DFT (PBEsol) predicts that a Hf$_{V}$ center (next to 3 Ge and 7 Si) in V$_{2}$Mo$_{2}$Ge$_{3}$Si$_{5}$ (space group Amm2) (1-in-6 replacement) has a ΔE$_{sub}$ of 0.38 eV.
SOGGA11 predicts that W substituting for Sc in MgSc2Al9 (space group P4/mmm) (1 in 8) (remark: doubtful: it includes the strain energy of another functional's geometry) has a ΔE$_{sub}$ of 2.08 eV.
MACE-MPA-0 (machine-learned potential) gives a H$_{O}$ center in zinc aluminate spinel (space group Fd-3m) (1-in-16 replacement) a ΔE$_{sub}$ of 5.05 eV.
PET-OMat-S (machine-learned potential) gives an Ir$_{Co}$ center (site 1 of 3) in RhCo$_{7}$ (space group P-6m2) (1-in-21 replacement) a ΔE$_{sub}$ of 0.00 eV.
DFT (PBEsol) gives Co substituting for Mn (site 1 of 4) in Mn (space group I-43m) (1 in 29) (remark: doubtful) a ΔE$_{sub}$ of 0.36 eV.
r2SCAN meta-GGA predicts that V substituting for Mo in Ti2MoPd (space group P4/mmm) (1 in 8) has a ΔE$_{sub}$ of 0.35 eV.
r2SCAN+D3(BJ)-ATM gives a Sn$_{Bi}$ center (site 2 of 2) in BaBiO$_{3}$ (barium bismuthate) (space group R3) (1-in-8 replacement) a ΔE$_{sub}$ of -2.09 eV.
PET-OMat-S (machine-learned potential) predicts that a Co$_{Pd}$ center (site 2 of 3) in Hf$_{4}$RhPd$_{3}$ (space group Pm) (1-in-12 replacement) has a ΔE$_{sub}$ of 0.55 eV.
r2SCAN meta-GGA gives a Si$_{Al}$ center (7-fold site) in LaAl$_{3}$Ge$_{2}$ (space group P6$_{3}$/mmc) (1-in-18 replacement) a ΔE$_{sub}$ of 0.54 eV.
DFT-LDA predicts that a Bi$_{Si}$ center (5-fold site) in CaCu$_{4}$Si$_{3}$ (space group P4/mmm) (1-in-12 replacement) (remark: doubtful: it includes the strain energy of another functional's geometry) has a ΔE$_{sub}$ of 0.75 eV.
PET-OMat-S (machine-learned potential) gives a Nb$_{In}$ center in Pd$_{3}$In (space group Pm-3m) (1-in-8 replacement) a ΔE$_{sub}$ of -0.53 eV.
PET-OMAD-S (machine-learned potential) predicts that a N$_{S}$ center in Zr$_{2}$AgS$_{4}$ (space group Fd-3m) (1-in-32 replacement) has a ΔE$_{sub}$ of 0.21 eV.